| Compound | Symmetry | Functional | Atomic volume [Å^3/atom] |
|---|---|---|---|
| BaTiP$_{2}$O$_{8}$ | P$\bar{3}$m1 | HSE06 hybrid DFT | 14.2 |